Simulation summary

compound & symmetry & functional & result \\
\hline
La$_2$NiCuCd$_4$ & Amm2 & DFT (r2SCAN) & mean interband ε2 from 800 to 2500 nm 31 \\
Mg$_5$Pt$_3$ & I4/mcm & DFT (r2SCAN) & interband ε2 (3 eV) 9.8; interband ε2 (5 eV) 4.5 \\
NaTlPuBr$_6$ & P$\bar{3}$1c & r2SCAN+U & other spins edge below the valence band top 0.12 eV; other spins edge above the conduction band bottom 1.23 eV \\
Mg$_5$AgGa$_6$ & Immm & DFT (r2SCAN) & plasma frequency 8.42 eV; rms Fermi velocity 12.5 ×10⁵ m/s; resistivity times mean free path 9.09 ×10⁻¹⁶ Ω m²; lowest plasma frequency 8.13 eV; highest plasma frequency 8.68 eV; resistivity times mean free path along best axis 8.70 ×10⁻¹⁶ Ω m² \\
CaYAuSe$_3$ & P2$_1$/m & DFT (r2SCAN) & nearest neighbours (Au–Se) 2.63 Å; nearest neighbours (Y–Se) 2.86 Å; nearest neighbours (Ca–Se) 3.00 Å \\
TlBi$_2$Cl$_7$ & P$\bar{1}$ & r2SCAN+rVV10 & electron density of states mass 2.3 m_e; effective density of conduction states at 300 K 8.5e+19 per cm³; distance to the next conduction band 0.31 eV; hole mass 1.9 m_e; hole density of states mass 2.8 m_e; effective density of valence states at 300 K 1.2e+20 per cm³ \\
Zr$_3$TiRh$_4$ & P4/mmm & DFT (r2SCAN) & unscreened plasma energy of free electrons 4.55 eV; least unscreened plasma energy over polarisations 4.15 eV; lowest plasmon 11.86 eV; plasmonic quality −ε1/ε2 at 633 nm 0.09; sunlight absorbed by an opaque piece 40 %; daylight through a 10 nm film 29 % \\
Y$_2$Sc$_3$S$_6$ & C2/m & DFT (r2SCAN) & interband ε2 (3 eV) 0.81; interband ε2 (5 eV) 6.6 \\
Sr$_2$Pd$_3$In$_6$ & P$\bar{6}$2m & DFT (r2SCAN) & permittivity at 633 nm (ε1) -14; permittivity at 633 nm (ε2) 15 \\
Ca$_8$NiAu$_2$ & C2/m & DFT (r2SCAN) & field gradient Vzz (Ni) -1.87 ×10²¹ V/m²; field gradient's asymmetry (Ni) 0.59; quadrupole coupling size (Ni) 7.34 MHz; highest NQR line (Ni) 3.87 MHz \\
CrFe2Rh & Pmm2 & DFT (r2SCAN) & states at the Fermi level per eV per atom of its element (Cr 3d) 0.92; states at the Fermi level per eV per atom of its element (Fe 3d) 0.77; states at the Fermi level per eV per atom of its element (Rh 4d) 0.58 \\
Mg3HfFe8 & R3m & DFT (r2SCAN) & mean Bader basin volume (Mg) 5.8 Å³; mean Bader basin volume (Hf) 15.6 Å³; mean Bader basin volume (Fe) 17.4 Å³ \\